{"formula": "a-InGaZnO4 (low density, 5.24 g/cc)", "case": "24 Zn atoms, no defects, quench #1", "xc": "r2SCAN meta-GGA", "remark": "not checked against measurements; a learned potential made the glass", "mean Zn 1s core-level binding-energy shift in the initial-state approximation for the 3 sites bonded to 3 O, with respect to the mean of all Zn sites [eV]": 0.40, "mean Zn 1s core-level binding-energy shift in the initial-state approximation for the 19 sites bonded to 4 O, with respect to the mean of all Zn sites [eV]": -0.03}